First-principles data

Calculations on a (10-11)-oriented rhombohedral SnKF3 surface (R-3, rhombohedral) (10.7 Å film) with DFT-r2SCAN yield a surface energy of 0.28 J/m2.
Calculations on a (1 0 0)-oriented tetragonal Ru4VGe3 surface (I4/mmm, tetragonal) (6.3 Å film) with DFT-r2SCAN yield a work function of 4.77 eV.
With DFT-HSE06, we obtain for a (1 1 1)-oriented cubic Ir6Zr2B surface (Fm-3m, cubic) (4.6 Å film) (remark: doubtful) a work function of 5.00 eV.
With EAM (force field), we obtain for hexagonal Al2AgPtTi2 (P-6m2, hexagonal) (remark: without LO-TO splitting) a top optical phonon of 289 cm-1.